Computed values

crystal, symmetry, method, remark, ΔE_mix vs. C2/c Sr3Ga2P4 and C2/c Ca3Ga2P4 [meV per atom]
ordered Sr0.5Ca2.5Ga2P4, "C2, no. 5", TPSSh, doubtful: it includes the strain energy of another functional's geometry, 15.68